Computed values

Formula, Symmetry, System, Theory, Remark, ΔE_f [eV per atom]
AgAu4Pd, P-6m2, -, revTPSS, doubtful: it includes the strain energy of another functional's geometry, 0.0
Ta2NbC3, P-3m1, -, MACE-MPA-0 (machine-learned potential), -, -0.6
CdSn3Se4, P4mm, -, LDA, -, -0.2
Fe12Pt3Pd, I4/mmm, -, PBEsol, -, 0.0
Sr2RuSnO6, P4/mmm, -, SCAN, doubtful: it includes the strain energy of another functional's geometry, -2.2
cubic LaCuO3, -, relaxed from P4/mmm, r2SCAN+D4, doubtful: it includes the strain energy of another functional's geometry, -2.3
Al5Co2MnPtNi, Pm, -, PBE, doubtful: it includes the strain energy of another functional's geometry, -0.6
NdLaCrGa6, F-43m, -, PET-OMat-S (machine-learned potential), -, -0.5
PbGeH8, Amm2, -, rev-vdW-DF2, -, 0.2
SnZn2S3, I4/mmm, -, PBE, -, -0.4
PbZnTe2, P3m1, -, PBEsol, -, -0.2
MnAsS, Pnma, -, MACE-MPA-0 (machine-learned potential), not the ground state, -0.3